{"formula": "amorphous InGaZnO4 of low density (5.53 g/cm³)", "case": "interstitial H (charge 0; with a neutral H atom or a hole on O)", "xc": "LAK on r2SCAN geometries", "remark": "not checked against measurements; a learned potential made the glass; such forms are almost never the stable ones; most sites ionize in HSE06", "standard deviation of the full EPR spectrum due to In, Ga and H hyperfine coupling, averaged over 10 sites [mT]": 17.7, "standard deviation σ of the entire electron paramagnetic resonance spectrum due to indium, gallium and hydrogen hyperfine splittings, smallest of 10 sites [mT]": 10.2, "maximum standard deviation of the full EPR spectrum due to In, Ga and H hyperfine coupling among 10 sites [mT]": 33.7, "1σ spread over 10 sites in the rms width of the full EPR spectrum due to In, Ga and H hyperfine splittings [mT]": 7.2}